formula	space group	functional	density ρ [g/cm^3]	ΔE vs. competing phases [meV per atom]	electronic density of states at the Fermi level N(E_F) [per eV per atom]
Pd2InTe	P-6m2	PBEsol	9.38	46	0.55